DFT results

Q: What does HSE06 give for AlLuH6 (R-3m, #166) (at 8 GPa)?
A: The calculated bandgap energy is 3.22 eV.

Task: estimate the r2SCAN result for TiSi2O6 (C222, #21) (at 5 GPa).
Answer: calculated bandgap energy 4.89 eV

Q: What does HISS give for C2H6S2 (P212121, #19) (+1.5% shear strain between [100] and [010])?
A: The calculated bandgap energy is 5.94 eV.

Task: estimate the HSE06 result for Au3ScO6 (P-1, #2).
Answer: calculated bandgap energy 2.51 eV